Calculations on CaY2HfSe6 (Imma) with r²SCAN yield a density of 5.11 g cm⁻³ and a cohesive energy of 5.19 eV per atom.
Calculations on LaYGa2O6 (C2, monoclinic) with r²SCAN yield a density of 5.91 g cm⁻³, an E_compound − E_competing phases of 14 meV atom⁻¹ and a cohesive energy of 6.07 eV per atom.
With HSE06+D3, we obtain for Ag3CuTeS (P2_1/m, monoclinic) a density of 7.96 g cm⁻³ and an E_compound − E_competing phases of 39 meV atom⁻¹.
Calculations on Ta(CN2)N (C2/m, monoclinic) with r2SCAN+rVV10 yield a density of 5.88 g cm⁻³, an E_compound − E_competing phases of 130 meV atom⁻¹ and a cohesive energy of 6.67 eV per atom.
With r2SCAN+rVV10, we obtain for Pt2Ga2Te5 (Pm, monoclinic) a density of 7.75 g cm⁻³, an E_compound − E_competing phases of 150 meV atom⁻¹, a cohesive energy of 3.73 eV per atom and a total DOS at the Fermi energy of 0.47 per eV per atom.
With r²SCAN, we obtain for CaCSbF (Immm, orthorhombic) a density of 4.08 g cm⁻³, an E_compound − E_competing phases of 537 meV atom⁻¹ and a cohesive energy of 4.61 eV per atom.
With r²SCAN, we obtain for TaNbSi2N6 (C2/c, monoclinic) a density of 6.44 g cm⁻³, an E_compound − E_competing phases of 137 meV atom⁻¹ and a cohesive energy of 6.33 eV per atom.
With r²SCAN, we obtain for GdZrO4 (P-1) a density of 7.01 g cm⁻³, an E_compound − E_competing phases of 88 meV atom⁻¹ and a cohesive energy of 6.88 eV per atom.
With r2SCAN+rVV10, we obtain for PtSi2As4 (P-3, trigonal) a density of 6.18 g cm⁻³, an E_compound − E_competing phases of 74 meV atom⁻¹ and a cohesive energy of 4.25 eV per atom.
Calculations on Mn2VGa (Fm-3m) with GGA-PBEsol yield a density of 8.12 g cm⁻³ and a total DOS at the Fermi energy of 0.80 per eV per atom.
With r²SCAN, we obtain for Cu4Si3 (R-3m, rhombohedral) a density of 5.76 g cm⁻³, an E_compound − E_competing phases of 145 meV atom⁻¹, a cohesive energy of 4.14 eV per atom and a total DOS at the Fermi energy of 0.20 per eV per atom.
Calculations on Li4Pb3Ni3Nb2O16 (C2/m, monoclinic) with r2SCAN+U yield a density of 6.48 g cm⁻³ and an E_compound − E_competing phases of 57 meV atom⁻¹.